Computed values

Q: What does HSE06 give for iron on the palladium site in Al2 Cu2 Ir1 Pd1 Ti2 in No. 115 (substituted fraction x = 1/4)?
A: The density of states within about 0.4 eV of the Fermi level is 0.458 states/eV per atom.

Q: What does r2SCAN give for iridium on the platinum site (site 3 of 3) in Pt4 Th3 in No. 148 (doped with 6.25% iridium)?
A: The density of states within about 0.4 eV of the Fermi level is 0.613 states/eV per atom.

Task: estimate the LDA result for a neutral thallium antisite on the tellurium site (8-fold site) in Te3 Tl5 in No. 140 (32-atom supercell).
Answer: density of states within about 0.4 eV of the Fermi level 0.231 states/eV per atom

Task: estimate the r2SCAN result for a neutral indium antisite on the calcium site in Al4 Au3 Ca2 In1 in No. 115 (30-atom supercell).
Answer: density of states within about 0.4 eV of the Fermi level 0.388 states/eV per atom

Task: estimate the HSE12 result for a neutral Ag vacancy (site 1 of 3) in Ba2Ag4Ga3Al in C222 (30-atom cell).
Answer: density of states within about 0.4 eV of the Fermi level 0.465 states/eV per atom

Task: estimate the r²SCAN+rVV10 result for Co4 Ga5 Rh1 in No. 123.
Answer: density of states within about 0.4 eV of the Fermi level 0.427 states/eV per atom, spin polarisation near the Fermi level 15.33 % and largest spin moment on one atom 0.637 μB

Q: What does SG4 give for chlorine on the nitrogen site (next to 3 Nb and 3 Ta) in C1 N2 Nb2 Ta1 in No. 187 (substituted fraction x = 1/16)?
A: The density of states within about 0.4 eV of the Fermi level is 0.331 states/eV per atom.

Q: What does r2SCAN give for Ir1 Ru2 Si3 in No. 123?
A: The density of states within about 0.4 eV of the Fermi level is 0.526 states/eV per atom.